First-principles data

- TlCaLaCl6 (thallium calcium lanthanum chloride) (P-31c, no. 163): r2SCAN+rVV10 shifted to the HSE06 gap refractive index at 589 nm (across c) 1.76, refractive index at 589 nm (along c) 1.73
- Ba-Zn-In compound Ba5ZnIn4 (P4/mmm, no. 123): r2SCAN resistivity times mean free path along worst axis 34.0 ×10⁻¹⁶ Ω m²
- Mg2Ir5InB2 (magnesium iridium indium boride) (P4/mbm, no. 127): r2SCAN mean Bader basin volume (Mg) 5.3 Å³, mean Bader basin volume (Ir) 20.1 Å³, mean Bader basin volume (In) 13.5 Å³, mean Bader basin volume (B) 6.3 Å³
- LiTlThTe3 (Cmcm): r2SCAN+rVV10 formation energy -1.10 eV per atom
- Sr-Pt-In-Sn compound Sr2Pt2In3Sn (Cm, no. 8): r2SCAN elastic constant (C44) 57.5 GPa, elastic constant (C55) 30.0 GPa, elastic constant (C66) 28.5 GPa, elastic constant (C15) -0.2 GPa, elastic constant (C25) 1.6 GPa, elastic constant (C35) -1.2 GPa
- Ir2NiGa (P4/mmm): r2SCAN plasma frequency 3.71 eV, rms Fermi velocity 3.51 ×10⁵ m/s, resistivity times mean free path 14.7 ×10⁻¹⁶ Ω m², lowest plasma frequency 3.35 eV, highest plasma frequency 4.34 eV, resistivity times mean free path along best axis 10.3 ×10⁻¹⁶ Ω m²
- RbLiZnSe2 (rubidium lithium zinc selenide) (I-4m2, no. 119): r2SCAN shifted to the HSE06 gap refractive index at long wavelengths 2.18, electronic permittivity 4.74, refractive index at 589 nm 2.29, birefringence at long wavelengths 0.048, birefringence at 589 nm 0.061, Abbe number 13
- Ba-Ca-Zn compound BaCa2Zn (Cmcm, no. 63): r2SCAN electrons per atom (filled shells, Ba 5p) 6.0, band centre from the Fermi level (filled shells, Ba 5p) -14.34 eV, electrons per atom (filled shells, Zn 3d) 10, band centre from the Fermi level (filled shells, Zn 3d) -7.11 eV
- K3Sc3MoO8 (potassium scandium molybdenum oxide) (C2/m, no. 12): r2SCAN+U shifted to the HSE06 gap calculated onset above band gap 1.68 eV, onset of direct absorption at 10 per μm 4.20 eV, direct absorption at 589 nm 0.085 per μm, efficiency of an ideal solar cell 0.5 μm thick by direct absorption 1.8 %
- Ti-Fe-Ag compound Ti8FeAg3 (P4/mmm, no. 123): r2SCAN mean Bader basin volume (Ti) 13.7 Å³, mean Bader basin volume (Fe) 17.5 Å³, mean Bader basin volume (Ag) 21.9 Å³
- Ca2SnN (calcium tin nitride) (Cmcm, no. 63): r2SCAN interband ε2 (3 eV) 10, interband ε2 (5 eV) 6.3
- Ra3Tc2O8 (radium technetium oxide) (R-3m, no. 166): r2SCAN sizes of spin moments (with spin-orbit coupling, Tc) 0.87 μB